First-principles data

Calculations on a Hf atom (in Br3Hf; bonded to 3 Br, and to Si of the surface) of the adsorbed product of the step Si-H* + HfBr4 → Si-HfBr3* + HBr on silicon (100) surface in the 2×1 reconstruction with one hydrogen atom bonded to each dimer atom (coverage 0.85 per nm²) with r²SCAN ΔSCF on r²SCAN+rVV10 geometries (remark: not checked against measurements; the product may have lower forms; less sure for a transition metal in a compound) yield an initial-state contribution to the Hf 4f7/2 core-level shift relative to Hf bonded to 4 Br in gas-phase HfBr4 of -0.41 eV.
Calculations on a Hf atom (bonded to 4 N, and to 3 N of the surface) of intact adsorbed Hf(NMe2)4 on clean β-Si3N4(0001) surface (coverage 0.67 per nm²) with r²SCAN ΔSCF on r²SCAN+rVV10 geometries (remark: not checked against measurements; the surface is metastable, as it has a lower form; partly dissociated, with a bond stretched by over 18%; less sure for a transition metal in a compound) yield an initial-state part of the Hf 4f7/2 shift (relative to Hf bonded to 4 N in gaseous Hf(NMe2)4) of 3.19 eV.